DFT results

With r2SCAN+rVV10, we obtain for monoclinic Tl3HgSe2 in C2/m, monoclinic a mean Bader charge (Tl) of 0.46 e, a mean Bader charge (Hg) of 0.09 e and a mean Bader charge (Se) of -0.73 e.